wurtzite AlN with La on 33.3% of the cation sites, stress-free, one quasi-random Al32La16N48 cell by r2SCAN+rVV10 (remark: the same calculation in HSE06 missed its lab check) => calculated VBM–CBM gap (counting any defect levels) 2.14 eV